HISS predicts that the neutral O interstitial in InGa3Al3Sb7 (No. 1) (calculated in a cell of 28 atoms) has a computed widest band gap in the vicinity of the Fermi level of 1.355 eV and a computed energy separation between the highest filled and lowest empty states of 1.355 eV.

HSE gives a Ca dopant on a Sn site in Cu3Sn (No. 194) (1/6 substitution) a DOS near E_F (about ±0.4 eV) of 0.235 states/eV per atom.

BEEF-vdW gives MgCu2SiSTe3 (No. 8) a hole effective mass (harmonic mean over directions) of 0.320 m0.

DFT-LDA gives the (010) surface of In5NP3As (Cm) (4.0 Å film) (remark: doubtful: it includes the strain energy of another functional's geometry) a surface energy of 0.62 J/m^2.